Q: What does PBE+D3 give for CsH4Rb3 (Pm-3m, no. 221)?
A: The V/N is 28 Å^3/atom.

Task: estimate the DFT (LDA) result for Al3InSb4 (P-43m).
Answer: V/N 29 Å^3/atom